DFT results

Compound, Symmetry, System, Functional, Remark, Result
Hf4FePt, P4/mcc, "(101) surface, 6.3 Å film", vdW-DF3-opt2, -, density of states within about 0.2 eV of the Fermi energy 1.143 states/eV per atom
Pd8Cu2In, C2/m, "(100) surface, 19.8 Å film", r²SCAN+SOC, -, density of states within about 0.2 eV of the Fermi energy 0.827 states/eV per atom
hexagonal AuLaAs, "P63/mmc, no. 194", "(11-20)-oriented surface, 6.6 Å film", GGA-PBEsol, -, density of states within about 0.2 eV of the Fermi energy 0.591 states/eV per atom
tetragonal Fe2EuP2, "I4/mmm, no. 139", -, GGA-PBEsol, -, density of states within about 0.2 eV of the Fermi energy 0.872 states/eV per atom; spin polarisation near the Fermi level 46.67 %; maximum spin magnetic moment on a single atom 6.637 Bohr magnetons
trigonal InY3Mg2, "P-3m1, no. 164", "(10-10)-oriented surface, 9.1 Å film", GGA-PBEsol, -, density of states within about 0.2 eV of the Fermi energy 1.201 states/eV per atom
tetragonal Ag3La5, "P4/mmm, no. 123", "(110)-oriented surface, 5.3 Å film", HSE06, -, density of states within about 0.2 eV of the Fermi energy 1.040 states/eV per atom
CuHfSi2, -, "(100)-oriented film, about 7 Å thick", HSE06, -, density of states within about 0.2 eV of the Fermi energy 0.423 states/eV per atom
cubic Ga2Au, "Fm-3m, no. 225", -, r²SCAN, -, density of states within about 0.2 eV of the Fermi energy 0.294 states/eV per atom; average Fermi velocity 11.59 10⁵ m/s
hexagonal In5Sr, "P6/mmm, no. 191", "(10-10)-oriented surface, 17.9 Å film", HSE06, -, density of states within about 0.2 eV of the Fermi energy 0.501 states/eV per atom
tetragonal MgSr4Ba5, "P4/mmm, no. 123", "(110)-oriented surface, 12.3 Å film", r²SCAN, doubtful, density of states within about 0.2 eV of the Fermi energy 1.375 states/eV per atom
L10 CdPd, -, -, r²SCAN+rVV10, -, density of states within about 0.2 eV of the Fermi energy 0.245 states/eV per atom; average Fermi velocity 11.25 10⁵ m/s
hexagonal Zn6Zr2Sc, "P6/mmm, no. 191", "(10-10)-oriented surface, 12.8 Å film", LDA, -, density of states within about 0.2 eV of the Fermi energy 1.016 states/eV per atom
monoclinic Zn2Pt2Ti, "C2/m, no. 12", "(001)-oriented surface, 8.8 Å film", LDA, -, density of states within about 0.2 eV of the Fermi energy 0.548 states/eV per atom
CoTi, -, "(001)-oriented film, about 8 Å thick, with Ir for the outermost Co", r²SCAN, -, density of states within about 0.2 eV of the Fermi energy 0.580 states/eV per atom
orthorhombic AlPtSc, "Pnma, no. 62", "(001)-oriented surface, 7.5 Å film", r²SCAN, -, density of states within about 0.2 eV of the Fermi energy 0.557 states/eV per atom
Cu3YMg3, -, "(0001)-oriented film, about 9 Å thick (on the ordered crystal's own axes), with Zn for the outermost Mg", GGA-PBEsol, -, density of states within about 0.2 eV of the Fermi energy 0.442 states/eV per atom